| Crystal | System | Functional | Remark | Result |
|---|---|---|---|---|
| unsupported (100) nanosheet comprising 6 cationic layers of m-HfO₂ (P21/c) | under -1.5% biaxial strain, clean surfaces | one-shot HSE06 on r2SCAN+rVV10 orbitals and geometries | this method missed its lab check; the k-mesh can miss a band edge | bulk-referenced ionization potential (average of the two surfaces) 8.63 eV |
| unsupported 6-cation-layer (001) slab cleaved from ferroelectric o-Hf₀.₅Zr₀.₅O₂ (Pca21) | [001] polar axis, layer-by-layer Hf/Zr ordering, HF adsorption on both faces (1 per face per 26 Å²), faces assigned by as-cut polarity | one-shot HSE06 on r2SCAN+rVV10 orbitals and geometries | not checked against measurements; the film left that phase as it relaxed, and what it became depends on the search; sensitive to the arrangement of H; the k-mesh can miss a band edge | ionisation energy of the positively polarised face 8.92 eV; ionisation energy I of the surface with negative bound charge 8.93 eV; depth of the conduction band minimum below the vacuum level of the positive polar face 3.39 eV; electron affinity (EA) on the face with negative polarisation charge 3.39 eV; calculated band gap E_g (counting any surface states) 5.5 eV |